First-principles data

TlH2F3 in C2/c by r2SCAN -> distance to the next valence band 0.00 eV
C₁₄H₈N₂ in P2₁/c by r2SCAN+rVV10 -> electrons per atom (filled shells, C 2p) 2.7, band centre from the valence band top (filled shells, C 2p) -5.24 eV, electrons per atom (filled shells, H 1s) 0.7, band centre from the valence band top (filled shells, H 1s) -6.22 eV, electrons per atom (filled shells, N 2p) 3.6, band centre from the valence band top (filled shells, N 2p) -3.73 eV